r²SCAN with a full core hole run on indium gallium oxide (amorphous, 2 In per 1 Ga), O atom (neighbours Ga at 1.95 Å (which has 5 O), In at 2.13 Å (6 O), In at 2.16 Å (6 O), In at 2.22 Å (6 O)), defect-free, quenched sample 7, 1 eV broadening, energy scale calibrated to ZnO's measured peak (remark: such values missed their lab check; a learned potential made the glass) finished: X-ray absorption onset E_onset at the O K edge (0.25 Mb criterion) = 531.88 eV, O K-edge XAS centroid (528–548 eV) = 538.72 eV, O K-edge XANES peak energy (peak 1 of 3) = 534.1 eV, O K-edge XAS peak position (peak 2 of 3) = 538.3 eV, O K-edge XAS peak energy E_peak (3rd of 3) = 541.2 eV